formula, system, functional, mean Si 2p3/2 BE (with core hole) [eV], range of Si 2p3/2 core-level binding energies across sites [eV]
orthorhombic zinc silicon nitride, element: Si, "r2SCAN, with a core hole", 99.38, 0.00